crystal; symmetry; functional; mean distance from the P site to its first shell of neighbours [Å]
NaLiP2Se4; Cm, monoclinic; GGA-PBEsol; 2.435
GaAl2BP4; Pm, monoclinic; GGA-PBE; 2.253